Calculated properties

Task: estimate the PBEsol on r2SCAN geometries result for dissolved Bi in trigonal Ta2C (P-3m1, No. 164) (Δμi ≤ 0 and vacancy E_f ≥ 0 as the only bounds on the rich limits, no limits from other compounds) (remark: the same calculation in r2SCAN missed its lab check).
Answer: activation energy for Ta-vacancy-mediated diffusion at equilibrium under Ta-rich conditions, referenced to the most stable site 8.58 eV and equilibrium activation energy for diffusion by the Ta vacancy mechanism, relative to its most stable site (C-rich limit) 7.58 eV

Q: What does DFT-r2SCAN give for dissolved La in TaC (Fm-3m) (rich limits set by the pure elements or spontaneous vacancies, ignoring other compounds) (remark: this method missed its lab check)?
A: The activation energy for Ta-vacancy-mediated diffusion at equilibrium under Ta-rich conditions, referenced to the most stable site is 7.48 eV and the equilibrium activation energy for diffusion by the Ta vacancy mechanism, relative to its most stable site (C-rich limit) is 6.85 eV.